DFT-PBEsol gives a neutral H interstitial in cupric oxide (P42/mmc, no. 131) (supercell size: 32 atoms) a max. displacement of host atoms of 0.984 Å.